{"formula": "SnCsSb", "sg": "Imm2", "xc": "r2SCAN+rVV10", "magnetic moment per atom [μB per atom]": 0.00}
{"formula": "Mn4Ni3CaO12", "sg": "Im-3", "xc": "r²SCAN", "V/N [A^3/atom]": 9.3}
{"formula": "Mn2FeMoO6", "sg": "R3", "xc": "r²SCAN", "density [g/cm3]": 5.51, "cohesive energy [eV/atom]": 5.30}
{"formula": "RuGdC2", "sg": "Cmcm", "xc": "r²SCAN", "E_f [eV/atom]": -0.27}
{"formula": "NiCrO5P", "sg": "C2/c", "case": "pair: Cr Ni", "xc": "PET-OMATPES scaled to r2SCAN+U, in a cluster expansion on structures that the potential relaxed and DFT didn't", "order–disorder Tc (MLIP cluster expansion, rescaled to DFT) [K]": 717, "temperature at which the structure becomes fully disordered in a machine-learning potential's cluster expansion, rescaled to DFT [K]": 816, "antisite fraction at 1000 K (MLIP cluster expansion scaled to DFT) [%]": 50, "ordering energy from an MLIP-based cluster expansion, scaled to DFT [meV/atom]": 22}
{"formula": "Na2LiCuTe2", "sg": "Ibam", "xc": "PBE", "E_f [eV/atom]": -0.74}
{"formula": "RbBa2Br5", "sg": "I4/mcm", "xc": "r2SCAN+rVV10", "calculated min. direct gap [eV]": 4.72}
{"formula": "Li5GeN3", "sg": "C222_1", "xc": "r²SCAN", "V/N [A^3/atom]": 9.1}
{"formula": "LuLi3F6", "sg": "Cmc2_1", "xc": "r²SCAN", "E_f [eV/atom]": -3.57}
{"formula": "GaZnMn", "sg": "I4mm", "xc": "r²SCAN", "E_f [eV/atom]": -0.07}
{"formula": "Tm3NiGe4", "sg": "P-62c", "xc": "PBE", "remark": "4f moments left out", "magnetic moment per atom [μB per atom]": 0.00}
{"formula": "Cs2SbCl6", "sg": "P-3m1", "xc": "r²SCAN", "density [g/cm3]": 3.47, "decomposition energy ΔEd (compound minus competing phases) [meV/atom]": 20, "cohesive energy [eV/atom]": 2.90, "Fermi-level density of states [per eV per atom]": 0.48}